C16H12N8Zn [C2/c] by r2SCAN+rVV10 → number of 1s electrons per hydrogen atom in filled states 0.7, VBM-referenced center of mass of the occupied H 1s partial DOS -5.40 eV
Ca3Zn8In3 intermetallic [#71] by r2SCAN meta-GGA → unscreened Drude plasma energy 4.75 eV, lowest of the three principal unscreened plasma energies 4.19 eV, ħω of the lowest plasmon 11.48 eV, −ε1/ε2 at 633 nm 0.65, solar absorptance of an opaque sample 28 %, visible light transmittance of a 10 nm film 19 %
YPd6Cu6 intermetallic [#71] by r2SCAN meta-GGA → R at λ = 450 nm 54 %, R at λ = 550 nm 55 %, R at λ = 633 nm 59 %, R at λ = 650 nm 60 %
calcium protactinium molybdenum oxide CaPaMo2O8 [#82] by r2SCAN+U → m* of holes parallel to the (001) plane 3.2 m_e, hole effective mass along c 2.0 m_e